First-principles data

DFT (r2SCAN) run on ordered Cs0.5Rb0.5Te (Pmc2_1, orthorhombic), -1% biaxial strain in the (001) plane finished: calculated band gap = 1.22 eV
hybrid DFT (HSE06) run on ordered Mo2Si0.75Ge0.25 (P422, tetragonal) finished: compression modulus = 266 GPa
DFT (PBEsol) run on LaPt2Al (R-3m, rhombohedral) finished: compression modulus = 112 GPa
DFT (r2SCAN) run on Ga3AsBi2 (I-4m2) finished: V/N = 28.7 Å^3/atom
DFT (PBEsol) run on Ga5Si (P-62m, hexagonal) finished: calculated band gap = 0.00 eV
DFT (r2SCAN) run on LaInCN2O2 (P3m1, trigonal) finished: ΔH_f = -1.50 eV per atom
r²SCAN+D3(BJ)-ATM run on Cd5MgS4Se2 (Pmm2, orthorhombic) (remark: doubtful: it includes the strain energy of another functional's geometry) finished: ΔH_f = -0.94 eV per atom
DFT (PBEsol) run on KCa2InBr6 (R3, rhombohedral) finished: lowest ω_opt(Γ) (< 0 if imaginary) = 37.42 1/cm, average ε_∞ = 3.482, orientationally averaged refractive index in the long-wavelength limit = 1.866, birefringence (n_e − n_o) = -0.033
LDA (VWN) run on TiRhPt (Imm2, orthorhombic) finished: density of states N(E) averaged over approximately E_F ± 0.2 eV = 1.092 states/eV per atom, average v_F = 2.553 10⁵ m/s
vdW-DF run on K2NaIBr2 (Immm, orthorhombic) finished: hole effective mass (harmonic mean over directions) = 1.415 m_0, G_VRH = 8.91 GPa, polycrystalline Young's modulus (Hill) = 22.75 GPa, maximum phonon frequency at Γ (simulation cell) = 145.3 1/cm, mixing enthalpy with respect to Immm K2NaI3 and Immm K2NaBr3 = 7.146 meV per atom, Poisson's ratio (Hill) = 0.277
r²SCAN-L run on ordered Sr0.5Ca0.5PbTe0.5Se0.5S (Pm, monoclinic) finished: ΔH_f = -1.39 eV per atom
rev-vdW-DF2 run on ordered LaCr2Si0.5Ge1.5C (I4mm, tetragonal) finished: density of states N(E) averaged over approximately E_F ± 0.4 eV = 0.721 states/eV per atom, spin polarisation near the Fermi level = 4.40 %, largest on-site spin moment = 1.247 μB